DFT-r2SCAN run on tetragonal Ca2HfPt7P3 (space group I-4m2) finished: avg. Im ε_inter for λ from 800 to 2500 nm = 28
r2SCAN+rVV10 run on monoclinic Na3LaY2Te6 (space group C2/m) finished: Pugh's ductility index (B/G) = 1.61, longitudinal acoustic velocity = 3.48 km/s, transverse sound velocity = 2.03 km/s, mean sound velocity v_m = 2.25 km/s, Debye temperature = 211 K, lower limit of lattice thermal conductivity = 0.41 W/m·K
DFT-r2SCAN run on rhombohedral Ba2HfTiS6 (space group R-3m) finished: ab-plane hole mass = 0.62 m_e, hole effective mass along [001] = 1.4 m_e
DFT-r2SCAN run on tetragonal Hf2Pt2InBi (space group I-42d) finished: ∂E_g/∂p = 10.2 meV/GPa, computed V(dE_g/dV) = -1.42 eV, computed hydrostatic deformation potential of the lowest direct gap (dE/d ln V) = -1.42 eV, hydrostatic bulk modulus = 138 GPa
DFT-r2SCAN run on hexagonal Hf3Ti2In3 (space group P6_3/mcm) finished: closest Ti–Ti contact distance = 2.80 Å, shortest Ti–In bond length = 2.88 Å, shortest Hf–In bond length = 2.90 Å
r2SCAN+rVV10 shifted to the HSE06 gap run on monoclinic K5NaBr6 (space group C2/m) finished: n_∞ = 1.62, clamped-ion dielectric permittivity ε(∞) = 2.64, 589 nm refractive index = 1.65, optical anisotropy Δn in the long-wavelength limit = 0.000, birefringence at 589 nm = 0.000, Abbe no. = 38
DFT-r2SCAN run on orthorhombic Ti6NbIr5 (space group Immm) finished: absorption cross section per unit volume of a small sphere in water from 400 to 700 nm = 11 μm²/μm³, absorption cross section per unit volume of a small sphere in water from 700 to 1350 nm = 3.2 μm²/μm³
DFT-r2SCAN run on orthorhombic NiRuRh2 (space group Pmmm) finished: magnitude of C_Q(Ru) = 13.2 MHz, highest pure quadrupole resonance frequency of ruthenium = 3.87 MHz, EFG V_zz (Rh) = -1.84 ×10²¹ V/m², electric field gradient asymmetry η at the rhodium nucleus = 0.73
DFT-r2SCAN run on orthorhombic Gd2YPt2CuIn3 (space group Amm2) finished: Bader volume averaged over Gd sites = 17.5 Å³, Bader volume averaged over Y sites = 15.5 Å³, Bader volume averaged over Pt sites = 28.1 Å³, Bader volume averaged over Cu sites = 17.8 Å³, Bader volume averaged over In sites = 23.2 Å³
r2SCAN shifted to the HSE06 gap run on trigonal InGaSiF6 (space group P3m1) finished: index of refraction at 589 nm for light polarized perpendicular to the c-axis = 1.75, refractive index at 589 nm for light polarized along c = 1.73
DFT-r2SCAN run on Sc2Co5GaSi2 (space group P4/mbm) finished: EFG V_zz (Sc) = 2.84 ×10²¹ V/m², electric field gradient asymmetry η at the scandium nucleus = 0.55, magnitude of C_Q(Sc) = 15.1 MHz, highest pure quadrupole resonance frequency of scandium = 3.13 MHz, EFG V_zz (Ga) = 2.25 ×10²¹ V/m², electric field gradient asymmetry η at the gallium nucleus = 0.00
DFT-HSE06 run on TaNbO5 (space group Cc) finished: computed band gap = 4.31 eV
DFT-r2SCAN run on orthorhombic HfCr6Ge6 (space group Amm2) finished: ⟨q_Bader⟩(Hf) = 1.57 e, ⟨q_Bader⟩(Cr) = 0.48 e, ⟨q_Bader⟩(Ge) = -0.75 e
DFT-r2SCAN run on monoclinic LiCu2F4 (space group P2_1/m) finished: formation energy from the elements = -1.99 eV per atom
DFT-r2SCAN run on orthorhombic Y5ZrRu6 (space group Immm) finished: width of the hyperbolic frequency range = 0.00 eV, avg. Im ε_inter for λ from 800 to 2500 nm = 11
r2SCAN+rVV10 shifted to the HSE06 gap run on Rb2YBiSe4 (space group P2/m) finished: computed absorption onset energy minus bandgap = 0.31 eV, threshold energy for direct absorption of 10 per micrometer = 3.18 eV, direct absorption coefficient at 589 nm = 0.00 per μm, ideal solar cell efficiency η (thickness L = 0.5 μm, direct absorption) = 7.8 %